- low-density amorphous InGaZnO₄ (5.24 g/cm³), O atom (bonded to 1 In, 1 Ga and 2 Zn; 3.59 Å from the defect) at interstitial H (charge +1; as a hydroxyl; nearest metals Ga at 2.4 Å, Zn at 2.7 Å, Zn at 2.9 Å, Zn at 2.9 Å and Ga at 3.1 Å): r²SCAN (remark: not checked against measurements; a learned potential made the glass; without the cell's charged background, about 0.2 eV higher per unit of positive charge; with the core hole its sign may differ) initial-state O 1s binding-energy shift (relative to its element's mean in the defect-free film) 0.19 eV, initial-state O 1s binding-energy shift (relative to the same atom without the defect) 0.05 eV
- amorphous Ga₂O₃ (a-Ga₂O₃), O atom (bonded to 4 Ga; 2.90 Å from the defect) at an O vacancy (charge +2; the missing O was bonded to 3 Ga; nearest metals Ga at 2.3 Å, Ga at 2.4 Å, Ga at 2.7 Å, Ga at 3.0 Å and Ga at 3.3 Å): r²SCAN (remark: not checked against measurements; a learned potential made the glass; without the cell's charged background, about 0.2 eV higher per unit of positive charge; with the core hole its sign may differ) initial-state O 1s binding-energy shift (relative to its element's mean in the defect-free film) 0.86 eV, initial-state O 1s binding-energy shift (relative to the same atom without the defect) 0.26 eV
- amorphous In₂O₃ (a-In₂O₃), O atom (bonded to 3 In; 3.52 Å from the defect) at an O vacancy (charge 0; the missing O was bonded to 4 In; nearest metals In at 1.6 Å, In at 1.8 Å, In at 2.4 Å, In at 2.5 Å and In at 3.7 Å): r²SCAN (remark: not checked against measurements; a learned potential made the glass; with the core hole its sign may differ) initial-state O 1s binding-energy shift (relative to its element's mean in the defect-free film) -0.28 eV, initial-state O 1s binding-energy shift (relative to the same atom without the defect) 0.01 eV
- amorphous In-Ga-Zn-O (In:Ga:Zn = 4:2:3), O atom (bonded to 2 In, 1 Ga and 1 Zn; 3.20 Å from the defect) at an O vacancy holding one H (charge +1; as H on metal; the missing O was bonded to 1 In, 1 Ga and 1 Zn; nearest metals Ga at 1.9 Å, Zn at 2.3 Å, In at 2.6 Å, Zn at 3.0 Å and In at 3.5 Å): r²SCAN (remark: not checked against measurements; a learned potential made the glass; without the cell's charged background, about 0.2 eV higher per unit of positive charge; with the core hole its sign may differ) initial-state O 1s binding-energy shift (relative to its element's mean in the defect-free film) 0.46 eV, initial-state O 1s binding-energy shift (relative to the same atom without the defect) 0.19 eV
- amorphous In-Ga-Zn-O (In:Ga:Zn = 2:1:1), O atom (of a hydroxyl; neighbours Ga at 1.87 Å (which has 4 O), Ga at 1.92 Å (5 O); H at 1.004 Å; 1.0 Å from the defect) at an O vacancy holding two H (charge +2; as one H on metal and a hydroxyl; the missing O was bonded to 2 Ga and 1 Zn; nearest metals Ga at 1.8 Å, Ga at 1.9 Å, Zn at 2.1 Å, Ga at 2.5 Å and Ga at 3.7 Å): r²SCAN (remark: not checked against measurements; a learned potential made the glass; without the cell's charged background, about 0.2 eV higher per unit of positive charge; with the core hole its sign may differ) initial-state O 1s binding-energy shift (relative to its element's mean in the defect-free film) 1.07 eV, initial-state O 1s binding-energy shift (relative to the same atom without the defect) 0.63 eV
- amorphous oxide of Ga and Zn in the atomic ratio 5:1, O atom (bonded to 3 Ga; 3.11 Å from the defect) at interstitial H (charge -1; as a hydroxyl; nearest metals Ga at 2.4 Å, Ga at 2.6 Å, Ga at 2.6 Å, Ga at 2.8 Å and Zn at 2.8 Å): r²SCAN (remark: not checked against measurements; a learned potential made the glass; it may ionize in a larger cell; metals trap two of the electrons, and in HSE06 such forms are almost never as stable as charge +1; includes a lasting rearrangement of the glass; without the cell's charged background, about 0.2 eV higher per unit of positive charge; with the core hole its sign may differ) initial-state O 1s binding-energy shift (relative to its element's mean in the defect-free film) 0.48 eV, initial-state O 1s binding-energy shift (relative to the same atom without the defect) 0.05 eV
- amorphous In-Ga-Zn-O (In:Ga:Zn = 1:1:2), O atom (bonded to 2 In and 2 Zn; 3.25 Å from the defect) at an O vacancy holding two H (charge 0; as two H on metals; the missing O was bonded to 2 In and 2 Zn; nearest metals Zn at 2.1 Å, Zn at 2.2 Å, In at 2.2 Å, In at 2.5 Å and Zn at 3.5 Å): r²SCAN (remark: not checked against measurements; a learned potential made the glass; with the core hole its sign may differ) initial-state O 1s binding-energy shift (relative to its element's mean in the defect-free film) 0.38 eV, initial-state O 1s binding-energy shift (relative to the same atom without the defect) 0.18 eV
- amorphous In-Ga-Zn-O (In:Ga:Zn = 1:2:1), O atom (neighbours Ga at 1.83 Å (which has 4 O), In at 2.10 Å (6 O), In at 2.14 Å (5 O)), defect-free, melt-quenched sample 4: r²SCAN (remark: not checked against measurements; a learned potential made the glass) initial-state O 1s binding-energy shift (relative to its element's mean in the defect-free film) -0.01 eV
- amorphous In-Ga-Zn-O (In:Ga:Zn = 5:1:6), O atom (neighbours Ga at 1.91 Å (which has 3 O), Zn at 1.96 Å (4 O), Zn at 2.02 Å (4 O), Zn at 2.05 Å (4 O); 2.48 Å from the defect) at an O vacancy (charge 0; the missing O was bonded to 1 In, 1 Ga and 2 Zn; nearest metals Ga at 1.5 Å, In at 2.0 Å, Zn at 2.1 Å, Zn at 2.8 Å and Zn at 2.9 Å): r²SCAN (remark: not checked against measurements; a learned potential made the glass; with the core hole its sign may differ) initial-state O 1s binding-energy shift (relative to its element's mean in the defect-free film) 0.52 eV, initial-state O 1s binding-energy shift (relative to the same atom without the defect) 0.73 eV
- amorphous In-Ga-Zn-O (In:Ga:Zn = 5:1:3), O atom (bonded to 2 In and 2 Zn; 3.11 Å from the defect) at an O vacancy holding two H (charge 0; as two H on metals; the missing O was bonded to 3 In and 1 Zn; nearest metals In at 2.0 Å, In at 2.5 Å, Zn at 2.5 Å, In at 2.7 Å and In at 2.8 Å): r²SCAN (remark: not checked against measurements; a learned potential made the glass; includes a lasting rearrangement of the glass; with the core hole its sign may differ) initial-state O 1s binding-energy shift (relative to its element's mean in the defect-free film) 0.16 eV, initial-state O 1s binding-energy shift (relative to the same atom without the defect) 0.09 eV
- amorphous In-Ga-Zn-O (In:Ga:Zn = 1:3:2), O atom (bonded to 1 In, 2 Ga and 1 Zn; 3.67 Å from the defect) at an O vacancy (charge +2; the missing O was bonded to 2 In, 1 Ga and 1 Zn; nearest metals In at 2.1 Å, Ga at 2.2 Å, Zn at 2.5 Å, Zn at 3.6 Å and In at 3.6 Å): r²SCAN (remark: not checked against measurements; a learned potential made the glass; without the cell's charged background, about 0.2 eV higher per unit of positive charge; with the core hole its sign may differ) initial-state O 1s binding-energy shift (relative to its element's mean in the defect-free film) 0.16 eV, initial-state O 1s binding-energy shift (relative to the same atom without the defect) -0.05 eV
- amorphous oxide of In and Zn in the atomic ratio 2:1, O atom (bonded to 2 In and 2 Zn; 2.62 Å from the defect) at interstitial H (charge -1; as H on metal; nearest metals In at 1.9 Å, In at 1.9 Å, In at 3.0 Å, In at 3.1 Å and In at 3.4 Å): r²SCAN (remark: not checked against measurements; a learned potential made the glass; the structure isn't a minimum in HSE06; usually not the lowest form at this charge; without the cell's charged background, about 0.2 eV higher per unit of positive charge; with the core hole its sign may differ) initial-state O 1s binding-energy shift (relative to its element's mean in the defect-free film) 0.06 eV, initial-state O 1s binding-energy shift (relative to the same atom without the defect) -0.26 eV